Simulation summary

[PET-OMat-S (machine-learned potential)] CdK2SbH(100) surface (space group P21/m, monoclinic), 21.2 Å thin film: surface energy γ = 0.11 J m-2
[r²SCAN] ScIrGa2 (space group P21/m), (001) surface, 14.4 Å film: surface energy γ = 1.27 J m-2
[r²SCAN] Zn2AgPt2(100) surface (space group P4/mbm, tetragonal), 3.7 Å thin film: surface energy γ = 1.54 J m-2
[GGA-PBEsol] RuSrSb2(100) surface (space group P4/nmm, tetragonal), 6.5 Å thin film: surface energy γ = 1.00 J m-2